| crystal | symmetry | theory | mixing energy relative to NaCl and NaI in the Fm-3m structure [meV per atom] |
|---|---|---|---|
| Na3I2Cl | C2/c | GGA-PBEsol | 28.48 |